{"compound": "SiO2(0001) (α-quartz, 9.7 geminal SiOH/nm²)", "system": "etch step (*O)Si(OH)3 + H2O(g) + NH3(g) → *OH + NH3(g) + Si(OH)4(g) (H2O breaking the last Si-O back bond, with NH3 as the proton's relay; once the site has reacted with 1 H2O), cell area 1.44 nm²", "method": "r²SCAN+rVV10", "calculated electronic gap of the starting thin slab model, counting surface states [eV]": 6.30}
{"compound": "Si(100)-(2×1):F with one F per dimer atom", "system": "etch step (*Si)2SiF2 + H2O(g) → (*Si)SiF2(OH) + *SiH (H2O breaking the Si-Si back bond; once the site has reacted with 1 F2), cell area 1.18 nm²", "method": "HSE06-D3(BJ)//r²SCAN+rVV10", "remark": "its k-points omit Γ, so the gap may be too wide", "calculated electronic gap of the starting thin slab model, counting surface states [eV]": 1.91, "slab HOMO energy vs. vacuum before the reaction step [eV]": -7.11, "vacuum-aligned LUMO level of the starting slab [eV]": -5.20, "calculated thin-slab energy gap at the reaction saddle point, taking surface states into account [eV]": 1.42, "calculated electronic band gap of the product-adsorbed thin slab, with surface states included [eV]": 2.03}
{"compound": "amorphous Si3N4 with 4.3 NH2 and 4.3 NH per nm²", "system": "etch step (*N)3SiF + HF(g) → (*N)2SiF2 + *NH (HF breaking the Si-N back bond, with a neighbouring group of the surface as the proton's relay), at the Si that starts bonded to F at 1.61, N at 1.74, N at 1.74 and N at 1.75 Å, whose 1.74 Å bond breaks, 1.16 nm² cell", "method": "HSE06-D3(BJ)//r²SCAN+rVV10", "remark": "one patch of a glass that a learned potential made; one site of one small amorphous model; the surface is metastable, as it has a lower form", "calculated electronic gap of the starting thin slab model, counting surface states [eV]": 4.51, "slab HOMO energy vs. vacuum before the reaction step [eV]": -5.37, "vacuum-aligned LUMO level of the starting slab [eV]": -0.86}